formula & symmetry & system & functional & remark & E − E(I212121 ordering) [meV atom⁻¹] \\
\hline
GeSSe & C2 & C2 order & DFT (LDA) & doubtful: it includes the strain energy of another functional's geometry & 4.203 \\
SnSSe & C2 & C2 order & DFT-HSE06 & doubtful: it includes the strain energy of another functional's geometry & 0.645 \\